InGaF4 [C2/c]
functional: r2SCAN meta-GGA
indium 5s occupation number per atom: 1.8
occupied In 5s band center relative to the valence band maximum: -1.73 eV
indium 5p occupation number per atom: 0.5
occupied In 5p band center relative to the valence band maximum: -3.96 eV
gallium 4s occupation number per atom: 0.4
occupied Ga 4s band center relative to the valence band maximum: -8.35 eV

NH4CaBr3 [Pnma]
functional: HSE06 hybrid DFT
theoretical smallest direct band-gap energy E_g,dir: 5.53 eV
theoretical band gap including spin-orbit coupling: 5.44 eV

Ir3Ge7 [Im-3m]
functional: r2SCAN meta-GGA
absorptive part of the interband relative permittivity at 3 eV: 24
absorptive part of the interband relative permittivity at 5 eV: 13

Ba4As2BrCl [P2/m]
functional: r²SCAN+rVV10
hole eff. mass (b direction): 1.8 m0
hole effective mass at 6° from the a axis: 3.9 m0
hole eff. mass (6° from ab-plane normal): 11 m0

Fe2CrTi3(PO4)6 [P1]
functional: r²SCAN+U
iron 3d occupation number per atom: 6.1
occupied Fe 3d band center relative to the valence band maximum: -4.80 eV
chromium 3d occupation number per atom: 4.0
occupied Cr 3d band center relative to the valence band maximum: -4.11 eV
titanium 3d occupation number per atom: 1.9
occupied Ti 3d band center relative to the valence band maximum: -5.76 eV

C4H10Cl2N6O4Zn [P21/c]
functional: r²SCAN+rVV10
enthalpy of formation: -0.7 eV atom⁻¹

YNi2Sn [P63/mmc]
functional: r2SCAN meta-GGA
bulk modulus B_0: 108 GPa

Sc6Ru5Sn [Immm]
functional: r2SCAN meta-GGA
EFG tensor eigenvalue V_zz for Sn: 3.96 ×10²¹ V/m²
η of the EFG at Sn: 0.30